PBE+D3(BJ) predicts that ordered Al0.75Ga0.25As (P-43m, #215) ((111) biaxial strain, ε = -0.75%) has an energy relative to the unstrained cell of 1.381 meV/atom and a mean in-plane stress, positive in tension of -1.226 GPa.